First-principles data

* post-aragonite strontium carbonate: DFT-HSE06 calculated direct band gap 6.719 eV, E − E(R3m) 74.65 meV per atom